Simulation summary

| formula | symmetry | theory | volume [Å³/atom] |
|---|---|---|---|
| intermetallic Th2Fe2In | I4/mmm, no. 139 | DFT-r2SCAN | 23 |